the reaction Ir(CH2CHCHCH2)(Cp)* → Ir(CH2CHCHCH2)* + (Cp)* on Ir(111) precovered with 5.6 CO per nm², 1.61 nm² cell | RPBE//rev-vdW-DF2 (remark: the saddle is mainly another motion than the bond's breaking; the reactant is unbound in this method, so this means little) | transition-state energy relative to the adsorbed reactant 1.77 eV
reaction TiBr4* → TiBr3* + Br* on Al-terminated γ-TiAl(110) precovered with 8.8 CH3 per nm², lateral cell area: 1.37 nm² | optB88-vdW//rev-vdW-DF2 (remark: the same calculation in rev-vdW-DF2 missed its lab check on clean surfaces' barriers; the surface itself rearranges; the layer rearranges into a lower form than its reference; counts from the reactant's rearranged layer; the top may be too high, as its layer is in a higher form than the reactant's; the search may have missed a lower arrangement of the layer; may include a further rebuilding of the surface; the layer is metastable; only an estimate, as no saddle converged) | transition-state energy relative to the adsorbed reactant 0.99 eV
the reaction SiCl3F* → SiCl3* + F* on Si-terminated ZrSi2(021) (axes c < a < b) | rev-vdW-DF2 (remark: this method missed its lab check; a lower path, on which other bonds change too, may exist; DFT didn't follow the whole path) | transition-state energy relative to the adsorbed reactant 0.65 eV | transition-state energy referenced to the vapour-phase reactant 0.30 eV
bond scission in adsorbed Ti(CH3)Cl yielding Ti(CH3)* + Cl* on the Si/Ti-terminated (131) plane of the C54 polymorph of TiSi2 (Miller indices for a < b < c) | r2SCAN+rVV10//rev-vdW-DF2 (remark: the same calculation in rev-vdW-DF2 missed its lab check) | transition-state energy relative to the adsorbed reactant 1.46 eV
dissociation of adsorbed Si2H6 into 2 adsorbed SiH3 on Mo(321) at a F precoverage of 10.8 nm⁻², lateral cell area: 1.11 nm² | optB88-vdW//rev-vdW-DF2 (remark: the same calculation in rev-vdW-DF2 missed its lab check on clean surfaces' barriers; an adsorbate has partly split; an adsorbed state may be short-lived; it may split as it lands; the layer rearranges into a higher form than its reference, and a lower one may exist; the barrier may be too low, as DFT didn't follow the whole path) | transition-state energy relative to the adsorbed reactant 0.69 eV
dissociation step Al(N(CH3)2)Cl2_ads → Al(N(CH3)2)Cl_ads + Cl_ads at the Al-terminated (10-11) facet of Ni2Al3 | optB88-vdW//rev-vdW-DF2 (remark: the same calculation in rev-vdW-DF2 missed its lab check) | transition-state energy relative to the adsorbed reactant 0.35 eV | transition-state energy referenced to the vapour-phase reactant -2.64 eV
the reaction HCOOH* → HCOO* + H* on Rh(211) precovered with 5.6 Cl per nm², 1.07 nm² cell | r2SCAN+rVV10//rev-vdW-DF2 (remark: the same calculation in rev-vdW-DF2 missed its lab check on clean surfaces' barriers; the slab's lower magnetic state isn't used) | transition-state energy relative to the adsorbed reactant 0.53 eV | activation energy of the reverse reaction from the separately adsorbed products 0.87 eV | ΔETS relative to the clean surface (gas-phase reference for both) 0.65 eV
the reaction Co(iPr-amd)2* → Co(CH3CH(CH3)NC(CH3)NC(CH3)CH3)(iPr-amd)* + H* on Co/Si-terminated CoSi(100) precovered with 5.1 Cl per nm², 1.56 nm² cell, iPr-amd: N,N'-diisopropylacetamidinate | rev-vdW-DF2 (remark: this method missed its lab check on clean surfaces' barriers; includes a transfer of charge that depends on the cell, and is probably overstated) | transition-state energy relative to the adsorbed reactant 1.06 eV
the reaction NiCp(NO)* → Ni(NO)* + (Cp)* on Si-terminated NiSi2(111) precovered with 5.2 CH3 per nm², 1.15 nm² cell | optB88-vdW//rev-vdW-DF2 (remark: the same calculation in rev-vdW-DF2 missed its lab check on clean surfaces' barriers) | transition-state energy relative to the adsorbed reactant 1.19 eV | transition-state energy referenced to the vapour-phase reactant -0.03 eV | ΔETS relative to the clean surface (gas-phase reference for both) 1.40 eV
I loss from Al(CH3)3I* to give Al(CH3)3* and I* on the Al-terminated (110) facet of Al3Ta already carrying 8.6 C adatoms per nm², lateral cell area: 1.4 nm² | optB88-vdW//rev-vdW-DF2 (remark: the same calculation in rev-vdW-DF2 missed its lab check on clean surfaces' barriers; the surface itself rearranges; the layer rearranges into a lower form than its reference; an adsorbate has partly split; the layer has a lower arrangement that the search missed; counts from the reactant's rearranged layer; may include a further rebuilding of the surface; the saddle is mainly another motion than the bond's breaking) | transition-state energy relative to the adsorbed reactant 0.21 eV
step cyclo[CH(SiCl)CHCHCHCH]* → cyclo[CH(Si)CHCHCHCH]* + Cl* on silicon-terminated HfSi(210) (axes b < c < a) | rev-vdW-DF2 (remark: this method missed its lab check) | transition-state energy relative to the adsorbed reactant 0.19 eV
reaction H2* → 2 H* on Al-terminated Al3Ti(110) precovered with 3.6 N(CH3)2 per nm², lateral cell area: 1.4 nm² | rev-vdW-DF2 (remark: this method missed its lab check on clean surfaces' barriers; DFT didn't follow the whole path) | transition-state energy relative to the adsorbed reactant 0.52 eV | activation energy of the reverse reaction from the separately adsorbed products 1.23 eV | transition-state energy referenced to the vapour-phase reactant 0.44 eV